When the S-Cu pair (S_{O}–Cu_{i}) in monoclinic hafnium oxide (charge 0, spin 1/2, on the O site with 3 Hf at a mean 2.08 Å, about C1 symmetry, nucleus: Hf with 7 O at 2.03 to 2.29 Å, 4.4 Å from the atom with the most spin) is calculated with PBEsol on HSE06 geometries (remark: this charge is never the stable one), the net spin on the atom (in its Voronoi cell) is 0.024 electrons.